Simulation summary

At the PBEsol level, a Nb atom occupying an Al lattice site in cubic FeAl (iron monoaluminide) [Pm-3m, no. 221] (1-in-16 replacement) shows a lattice parameter a of 2.856 Å, an average nearest-neighbor distance at the 8-coordinate dopant site of 2.510 Å and a relative change in mean atomic volume of 1.206 %.
At the r2SCAN+rVV10 level, the (100) face of orthorhombic Mn2CoAl2B2 (manganese cobalt aluminum boride) [Cmmm, no. 65] (5.7 Å thick film) (remark: doubtful: it includes the strain energy of another functional's geometry) shows a γ_surf of 2.9 J/m².